Simulation summary

Calculations on B5 C1 Rb1 [Pm] with r2SCAN yield a density of 3.46 g/cc, an energy above the convex hull of competing phases of 8 meV/atom and an atomisation energy per atom of 5.72 eV per atom.
With r2SCAN, we obtain for Cl1 Li5 S2 [P3m1] a density of 1.64 g/cc, an energy above the convex hull of competing phases of 31 meV/atom and an atomisation energy per atom of 3.51 eV per atom.
Calculations on Be1 Mg1 N1 [R-3m] with r2SCAN+rVV10 yield a density of 2.71 g/cc, an energy above the convex hull of competing phases of 122 meV/atom, an atomisation energy per atom of 4.43 eV per atom and a density of states at the Fermi energy of 0.05 per eV per atom.
Calculations on CsLiCrO4 [F-43m] with r2SCAN yield a density of 3.18 g/cc, an energy above the convex hull of competing phases of -16 meV/atom and an atomisation energy per atom of 4.62 eV per atom.
Calculations on Ca2IrH4 [I4/mmm] with PBEsol yield a density of 5.15 g/cc and a density of states at the Fermi energy of 0.31 per eV per atom.
With r2SCAN, we obtain for Ac1 K1 O2 [C2/c] a density of 6.27 g/cc, an energy above the convex hull of competing phases of -86 meV/atom and an atomisation energy per atom of 5.29 eV per atom.
Calculations on ScGaO3 [R3c] with r2SCAN yield a density of 5.10 g/cc, an energy above the convex hull of competing phases of 57 meV/atom and an atomisation energy per atom of 5.99 eV per atom.
With r2SCAN, we obtain for O4 Sb1 Ta1 [Cc] a density of 7.42 g/cc, an energy above the convex hull of competing phases of 5 meV/atom and an atomisation energy per atom of 6.06 eV per atom. In the lab, O4 Sb1 Ta1 (stibiotantalite, Pna21) shows a density of 7.583 g/cm³ (synthetic, calculated from X-ray cell).
Calculations on Y2Rh3Si [P63/mmc] with r2SCAN+rVV10 yield a density of 8.36 g/cc, an energy above the convex hull of competing phases of 36 meV/atom, an atomisation energy per atom of 6.14 eV per atom and a density of states at the Fermi energy of 0.60 per eV per atom.
With r2SCAN+D4, we obtain for Ge2As2SeCl4 [Imm2] a density of 3.30 g/cc.
With r2SCAN+rVV10, we obtain for Ba1 F6 Ge1 [R-3m] a density of 4.97 g/cc, an energy above the convex hull of competing phases of -125 meV/atom and an atomisation energy per atom of 4.87 eV per atom. In the lab, Ba1 F6 Ge1 (R-3m) shows a density of 4.56 g/cm³.
Calculations on Bi1 H1 Nb1 Te1 [R3m] with r2SCAN yield a density of 8.28 g/cc, an atomisation energy per atom of 3.59 eV per atom and a density of states at the Fermi energy of 0.284 per eV per atom.
With r2SCAN+rVV10, we obtain for BaMgTe2 [R-3m] a density of 5.11 g/cc, an energy above the convex hull of competing phases of 97 meV/atom and an atomisation energy per atom of 3.74 eV per atom.
Calculations on Cs2W2O7 [P21/c] with r2SCAN yield a density of 6.10 g/cc, an energy above the convex hull of competing phases of 22 meV/atom and an atomisation energy per atom of 5.75 eV per atom.
With r2SCAN, we obtain for Nb3 Zr1 [P4/nmm] a density of 7.95 g/cc, an atomisation energy per atom of 6.20 eV per atom and a density of states at the Fermi energy of 1.488 per eV per atom.
With r2SCAN+rVV10, we obtain for Ca1 P3 [P-1] a density of 2.78 g/cc, an energy above the convex hull of competing phases of -35 meV/atom, an atomisation energy per atom of 3.99 eV per atom and a density of states at the Fermi energy of 0.01 per eV per atom.
With r2SCAN, we obtain for Be1 C1 N2 [Pc] a density of 2.20 g/cc, an energy above the convex hull of competing phases of 5 meV/atom and an atomisation energy per atom of 5.84 eV per atom.
With r2SCAN+rVV10, we obtain for LaTh2B2C3 [P2/m] a density of 8.29 g/cc, an energy above the convex hull of competing phases of 153 meV/atom, an atomisation energy per atom of 6.96 eV per atom and a density of states at the Fermi energy of 0.53 per eV per atom.
Calculations on Nd1 Re4 Si2 [Cmmm] with PBEsol yield a density of 13.42 g/cc and a density of states at the Fermi energy of 0.70 per eV per atom.
Calculations on Na2 Sb2 Th1 [P-3m1] with r2SCAN+rVV10 yield a density of 5.53 g/cc, an energy above the convex hull of competing phases of 30 meV/atom and an atomisation energy per atom of 3.63 eV per atom.
Calculations on Ga3 H1 Hf5 [P63/mcm] with r2SCAN yield a density of 11.82 g/cc, an energy above the convex hull of competing phases of 47 meV/atom, an atomisation energy per atom of 5.26 eV per atom and a density of states at the Fermi energy of 0.41 per eV per atom.
With r2SCAN+rVV10, we obtain for Bi1 Cl4 Li1 [P21/c] a density of 3.93 g/cc, an energy above the convex hull of competing phases of 35 meV/atom and an atomisation energy per atom of 3.06 eV per atom.
Calculations on CaC2-type BaO2 with r2SCAN yield a density of 5.65 g/cc and an atomisation energy per atom of 4.66 eV per atom. Measurements on it find a density of 5.43 g/cm³ (tetragonal).
Calculations on Au2 Cd1 Rb2 [Immm] with r2SCAN yield a density of 7.24 g/cc, an energy above the convex hull of competing phases of 24 meV/atom, an atomisation energy per atom of 2.15 eV per atom and a density of states at the Fermi energy of 0.38 per eV per atom.